Computed values

compound  space group  method  result
Sc12Co6Si (scandium cobalt silicide)  Im-3  r2SCAN  magnetic moment on the scandium atom -0.13 μB; magnetic moment on the cobalt atom 0.72 μB
PdSi64 (palladium silicide)  R-3m  r2SCAN  average Bader charge of Pd -0.70 e; average Bader charge of Si 0.01 e
FrTaTeO6  P312  r2SCAN  Vzz(Te) -0.36 ×10²¹ V/m²; ηQ(Te) 0.00; Vzz(O) 9.39 ×10²¹ V/m²; ηQ(O) 0.14; absolute value of eQV_zz/h at the oxygen nucleus 5.81 MHz; highest ν_NQR(O) 1.74 MHz
Ca2RuRhGe2 (calcium ruthenium rhodium germanide)  P-4m2  r2SCAN  calculated electronic band gap 0.00 eV
Hf4NiZn intermetallic  P4/mcc  r2SCAN  Re(ε) at 633 nm -6.9; imaginary part of the dielectric function at 633 nm 18
Sc4In3 intermetallic  R-3  r2SCAN  shear modulus G 31.3 GPa; tensile modulus 81.8 GPa; Poisson's ratio 0.31; calculated density 5.48 g/cm³; modulus of hydrostatic compression 70.8 GPa; universal anisotropy index A^U 3.0
BaIrCuZn intermetallic  R3m  r2SCAN  Re(ε) at 633 nm -1.2; imaginary part of the dielectric function at 633 nm 15
TaI2Br2  Immm  r²SCAN+rVV10  nearest-neighbour bond length d(Ta–Br) 2.47 Å; nearest-neighbour bond length d(Ta–I) 2.75 Å